HfPdSi (Pnma), Sc substituting for Hf, 25% Sc
functional: optB88-vdW
computed HOMO-LUMO energy gap ΔE_HL: 0.000 eV

PdPtS2 (Pmm2), In substitutional on Pd (site 2 of 3), 1-in-6 replacement
functional: vdW-DF
computed HOMO-LUMO energy gap ΔE_HL: 0.000 eV

chalcopyrite CuInSe2 (I-42d), neutral Cu interstitial, 32-atom cell
functional: PBE
computed HOMO-LUMO energy gap ΔE_HL: 0.000 eV

Y2Sc3N5 (Immm), Si substitutional on N (next to 4 Sc and 2 Y), 1-in-15 replacement
functional: LDA
computed HOMO-LUMO energy gap ΔE_HL: 0.000 eV

Cu2ScGaO4 (P-3m1), neutral Ga self-interstitial, 32-atom host supercell
functional: r2SCAN0
remark: doubtful: the step to a band edge, which was taken from another method's bands, may not hold here
computed HOMO-LUMO energy gap ΔE_HL: 0.000 eV

InAl2P3 (P3m1), neutral Al antisite on the P site (next to 1 Al and 3 In), 24-atom host supercell
functional: RPBE
computed HOMO-LUMO energy gap ΔE_HL: 0.000 eV

InGaAlSb3 (Imm2), Ge substituting for Sb (next to 2 Ga and 2 In), 16.7% Ge
functional: LDA
computed HOMO-LUMO energy gap ΔE_HL: 0.000 eV

CdZnSeTe (P1), Cu substitutional on Zn (next to 1 Se and 3 Te), 1-in-6 replacement
functional: PBE
computed HOMO-LUMO energy gap ΔE_HL: 0.000 eV

MgZnO2 (P3m1), N substitutional on O (next to 3 Mg and 1 Zn), 1-in-18 replacement
functional: HSE06
computed HOMO-LUMO energy gap ΔE_HL: 2.075 eV
total magnetization of the cell: 1 Bohr magnetons
maximum local spin moment: 0.550 Bohr magnetons

Ag2SiTeO6 (R3), Ge substitutional on Si, 1-in-4 replacement
functional: HSE06@PBE
computed HOMO-LUMO energy gap ΔE_HL: 2.104 eV

iridium(IV) oxide, 2D sheet
functional: HSE06
computed HOMO-LUMO energy gap ΔE_HL: 0.000 eV

In5AlP6 (Pm), neutral P vacancy (site 6 of 6), 24-atom cell
functional: PBE
computed HOMO-LUMO energy gap ΔE_HL: 0.000 eV

Ga5AlN3P3 (P3m1), neutral Ga vacancy (site 3 of 5), 48-atom cell
functional: r2SCAN0
computed HOMO-LUMO energy gap ΔE_HL: 0.000 eV
total magnetization of the cell: 1 Bohr magnetons
maximum local spin moment: 0.223 Bohr magnetons

B2NP (P3m1), neutral vacant B site (4-fold site), 36-atom host supercell
functional: LDA
computed HOMO-LUMO energy gap ΔE_HL: 0.000 eV

W2S3Se (Pmm2), Sb substitutional on W (site 1 of 4), dopant: Sb, 25%
functional: r2SCAN+rVV10
computed HOMO-LUMO energy gap ΔE_HL: 0.000 eV

SnSiO4 (P21), N substitutional on O (site 7 of 8), 1-in-16 replacement
functional: HSE06@PBE
computed HOMO-LUMO energy gap ΔE_HL: 2.870 eV
total magnetization of the cell: 1 Bohr magnetons
maximum local spin moment: 0.288 Bohr magnetons